Within HSE06 on r2SCAN geometries, an O atom (bonded to 1 Ga and 3 Zn; 2.85 Å from the defect) at interstitial H (charge -1; as a hydroxyl; nearest metals Ga at 2.3 Å, Zn at 2.5 Å, Zn at 2.8 Å, Zn at 2.9 Å and Zn at 3.0 Å) in non-crystalline Ga-Zn oxide of metal composition Ga:Zn = 1:1 (remark: such values missed their lab check; a learned potential made the glass; metals trap two of the electrons, and in HSE06 such forms are almost never as stable as charge +1; includes a lasting rearrangement of the glass) is found to have a nuclear quadrupole coupling constant C_Q of ¹⁷O of -3.51 MHz.
An O atom (bonded to 2 In and 1 Ga; 3.24 Å from the defect) at interstitial H (charge -1; as a hydroxyl; nearest metals Zn at 2.3 Å, Zn at 2.3 Å, Zn at 2.5 Å, In at 2.7 Å and In at 3.1 Å) in a-InGaZnO (In:Ga:Zn = 4:2:3) was studied in HSE06 on r2SCAN geometries (remark: such values missed their lab check; a learned potential made the glass; it may ionize in a larger cell; metals trap two of the electrons, and in HSE06 such forms are almost never as stable as charge +1), where its nuclear quadrupole coupling constant C_Q of ¹⁷O equals 5.77 MHz.
Within LAK on r2SCAN geometries, an O atom (bonded to 3 Ga; 3.76 Å from the defect) at an O vacancy holding one H (charge +1; as H on metal; the missing O was bonded to 1 Ga and 2 Zn; nearest metals Ga at 1.6 Å, Zn at 2.0 Å, Zn at 2.1 Å, Zn at 3.4 Å and Ga at 3.6 Å) in a-InGaZnO4 at a low density of 5.24 g/cm³ (remark: such values missed their lab check; a learned potential made the glass) is found to have a nuclear quadrupole coupling constant C_Q of ¹⁷O of 4.07 MHz.
An O atom (bonded to 2 In, 1 Ga and 1 Zn; 3.65 Å from the defect) at an O vacancy (charge 0; the missing O was bonded to 2 In, 1 Ga and 1 Zn; nearest metals In at 1.6 Å, In at 2.0 Å, Zn at 2.5 Å, Ga at 2.8 Å and Zn at 3.6 Å) in a-InGaZnO (In:Ga:Zn = 5:1:3) was studied in r2SCAN meta-GGA (remark: such values missed their lab check; a learned potential made the glass), where its nuclear quadrupole coupling constant C_Q of ¹⁷O equals 3.14 MHz and its η (EFG) equals 0.25.
An O atom (bonded to 3 In and 1 Ga; 3.84 Å from the defect) at interstitial H (charge -1; as H on metal; nearest metals Ga at 1.7 Å, In at 1.9 Å, Zn at 2.2 Å, Ga at 3.0 Å and In at 3.4 Å) in a-InGaZnO (In:Ga:Zn = 3:1:2) was studied in LAK on r2SCAN geometries (remark: such values missed their lab check; a learned potential made the glass; the structure isn't a minimum in HSE06; usually not the lowest form at this charge), where its nuclear quadrupole coupling constant C_Q of ¹⁷O equals -2.29 MHz.
An O atom (bonded to 1 In and 2 Ga; 3.24 Å from the defect) at an O vacancy (charge +2; the missing O was bonded to 2 In and 2 Zn; nearest metals In at 2.0 Å, In at 2.2 Å, Zn at 2.7 Å, Zn at 3.2 Å and Zn at 3.7 Å) in a-InGaZnO (In:Ga:Zn = 1:3:2) was studied in r2SCAN meta-GGA (remark: such values missed their lab check; a learned potential made the glass), where its nuclear quadrupole coupling constant C_Q of ¹⁷O equals 4.67 MHz and its η (EFG) equals 0.80.
An O atom (bonded to 1 In, 1 Ga and 1 Zn; 3.79 Å from the defect) at interstitial H (charge -1; as H on metal; nearest metals Ga at 1.7 Å, Zn at 2.0 Å, Zn at 2.4 Å, Zn at 2.8 Å and Zn at 3.2 Å) in a-InGaZnO (In:Ga:Zn = 2:1:3) was studied in LAK on r2SCAN geometries (remark: such values missed their lab check; a learned potential made the glass; usually not the lowest form at this charge; the sign means little, as η is near 1), where its nuclear quadrupole coupling constant C_Q of ¹⁷O equals -3.42 MHz.
An O atom (bonded to 1 Ga and 3 Zn; 2.78 Å from the defect) at an O vacancy holding one H (charge +1; as H on metal; the missing O was bonded to 1 In, 1 Ga and 2 Zn; nearest metals Zn at 1.6 Å, In at 2.0 Å, Ga at 2.5 Å, Zn at 3.1 Å and Zn at 3.3 Å) in amorphous In-Ga-Zn oxide (In:Ga:Zn = 1:1:2) was studied in r2SCAN meta-GGA (remark: such values missed their lab check; a learned potential made the glass; includes a lasting rearrangement of the glass), where its nuclear quadrupole coupling constant C_Q of ¹⁷O equals 2.53 MHz and its η (EFG) equals 0.73.
An O atom (bonded to 3 Ga; 3.50 Å from the defect) at interstitial H (charge +1; as a hydroxyl; nearest metals Zn at 2.4 Å, Ga at 2.6 Å, Ga at 2.6 Å, Zn at 2.8 Å and Zn at 2.8 Å) in non-crystalline Ga-Zn oxide of metal composition Ga:Zn = 5:1 was studied in HSE06 on r2SCAN geometries (remark: such values missed their lab check; a learned potential made the glass), where its nuclear quadrupole coupling constant C_Q of ¹⁷O equals 5.01 MHz.
Within LAK on r2SCAN geometries, an O atom (bonded to 1 Ga and 2 Zn; 2.01 Å from the defect) at interstitial H (charge -1; as a hydroxyl; nearest metals Zn at 2.5 Å, Zn at 2.6 Å, Zn at 2.7 Å, Ga at 2.8 Å and Ga at 2.8 Å) in a-InGaZnO (In:Ga:Zn = 1:3:6) (remark: such values missed their lab check; a learned potential made the glass; metals trap two of the electrons, and in HSE06 such forms are almost never as stable as charge +1) is found to have a nuclear quadrupole coupling constant C_Q of ¹⁷O of 4.72 MHz.
Within LAK on r2SCAN geometries, an O atom (bonded to 1 In and 2 Zn at 1.89 to 2.07 Å) in a-InGaZnO (In:Ga:Zn = 2:1:1) (pristine structure from quench run 7) (remark: such values missed their lab check; a learned potential made the glass) is found to have a nuclear quadrupole coupling constant C_Q of ¹⁷O of 2.59 MHz.
An O atom (bonded to 3 In and 1 Zn; 2.56 Å from the defect) at an O vacancy holding one H (charge -1; as H on metal; the missing O was bonded to 3 In; nearest metals In at 2.1 Å, In at 2.1 Å, In at 3.1 Å, In at 3.6 Å and Ga at 3.7 Å) in amorphous In-Ga-Zn oxide (In:Ga:Zn = 10:1:1) was studied in r2SCAN meta-GGA (remark: such values missed their lab check; a learned potential made the glass; it may ionize in a larger cell; metals trap two of the electrons, and in HSE06 such forms are almost never as stable as charge +1; includes a lasting rearrangement of the glass), where its nuclear quadrupole coupling constant C_Q of ¹⁷O equals -0.74 MHz and its η (EFG) equals 0.47.